First-principles data

formula	space group	theory	enthalpy of formation [eV atom⁻¹]
Tl2S3	Cc	r2SCAN+rVV10	-0.26
Ag5Cr2F12	P-1	r2SCAN+U	-2.01